{"formula": "Cs3HSe2O8 phase III", "case": "P_O center (site 2 of 3), 12.5% P substitution", "xc": "r²SCAN", "net spin moment of the cell [μB]": 1}
{"formula": "orthorhombic Pb2SnS3 (010)", "sg": "Pmmn, no. 59", "case": "18.6-Å-thick slab", "xc": "HSE", "mean distance to the nearest neighbour [Å]": 2.685, "distance between the film's outermost nuclei [Å]": 16.71, "shortest distance between two atoms [Å]": 2.470}
{"formula": "trigonal Cd2Zn2S3Se", "sg": "P3m1, no. 156", "xc": "HSE06@PBE", "computed widest gap near the Fermi level [eV]": 2.147, "computed gap between filled and empty levels [eV]": 2.147}
{"formula": "orthorhombic FeCoNi5Pt", "sg": "Immm, no. 71", "xc": "HISS", "remark": "doubtful: the cell isn't fully relaxed", "net moment [μB/atom]": 1.2}
{"formula": "monoclinic Ca2N2S", "sg": "C2/c, no. 15", "xc": "GGA-PBEsol", "volume [Å³/atom]": 17}
{"formula": "monoclinic Ti2Pt2Se7Te", "sg": "Pm, no. 6", "xc": "optB88-vdW", "density of states within about 0.4 eV of the Fermi level [states/eV per atom]": 0.405}
{"formula": "hexagonal W3MoSe8", "sg": "P-6m2, no. 187", "case": "S_Se center (site 4 of 4), 1 of 24 replaced", "xc": "r2SCAN+D3(BJ)", "lattice constant a [Å]": 3.294, "lattice constant c [Å]": 26.07, "mean distance from the doped site to its 3 nearest neighbours [Å]": 2.407, "change in volume per atom [%]": -0.521}
{"formula": "Sb2AsSe2", "sg": "C2/m", "case": "sheet, 2 layers", "xc": "r²SCAN", "ionization energy [eV]": 4.5}
{"formula": "tetragonal Sr3SiO5", "sg": "P4/ncc, no. 130", "xc": "r2SCAN+D3(BJ)-ATM", "computed widest gap near the Fermi level [eV]": 4.722, "computed gap between filled and empty levels [eV]": 4.722}
{"formula": "monoclinic AgCdInSe3", "sg": "Cm, no. 8", "xc": "GGA-PBEsol", "shear modulus (Hill average) [GPa]": 14.30, "Young's modulus (Hill average) [GPa]": 39.35, "Poisson's ratio (Hill average)": 0.376, "longitudinal speed of sound in a polycrystal [km/s]": 3.540, "transverse speed of sound in a polycrystal [km/s]": 1.579, "elastic Debye temperature [K]": 175.5}
{"formula": "rhombohedral Cs2K2CdP2", "sg": "R-3m, no. 166", "xc": "SevenNet-0 (machine-learned potential)", "energy of formation [eV/atom]": -0.4}
{"formula": "triclinic V2AgO6", "sg": "P-1, no. 2", "xc": "GGA-PBEsol", "remark": "without LO-TO splitting", "top optical phonon [cm-1]": 919}